Computed values

| Crystal | Symmetry | Functional | Result |
|---|---|---|---|
| TaPdTe5 | No. 63 | r2SCAN+rVV10 | (ρλ)_max (worst transport axis) 303 ×10⁻¹⁶ Ω m² |
| Mg3NiPd12 | No. 123 | r2SCAN with spin–orbit coupling | m_orb(Ni) for M ∥ c 0.083 μ_B; Ni orbital moment for magnetization along the a axis 0.101 μ_B |
| Zr3RhCu2 | Cmmm | r2SCAN | Zr 4d electron count per atom (filled states) 3.1; centroid of the occupied Zr 4d PDOS (E_F = 0) -2.24 eV; Rh 4d electron count per atom (filled states) 8.3; centroid of the occupied Rh 4d PDOS (E_F = 0) -3.24 eV; Cu 3d electron count per atom (filled states) 9.6; centroid of the occupied Cu 3d PDOS (E_F = 0) -3.31 eV |
| Ni3V2S8 | No. 55 | r2SCAN | pressure derivative of the band gap -4.3 meV/GPa; theoretical change in band gap per unit volumetric strain 0.16 eV; theoretical V(∂E_g^dir/∂V) 1.38 eV; B 36.4 GPa |
| Rb3Bi(AsO4)2 | P-3m1 | r2SCAN | valence-band hole effective mass within the ab plane 1.2 m₀; hole effective mass along [001] 2.0 m₀ |
| C22H28Br2N4O2PdS2 | P-1 | r2SCAN+rVV10 | energy separation ΔE to the next valence band 0.05 eV |
| CsNaSr2Cl6 | No. 146 | r2SCAN+rVV10 | avg. Bader vol. (Cs) 40.4 Å3; avg. Bader vol. (Na) 10.2 Å3; avg. Bader vol. (Sr) 18.8 Å3; avg. Bader vol. (Cl) 38.2 Å3 |
| ScHfNiCu | No. 216 | r2SCAN | minimum Hf–Ni interatomic distance 2.76 Å; minimum Sc–Cu interatomic distance 2.76 Å; minimum Sc–Ni interatomic distance 2.76 Å |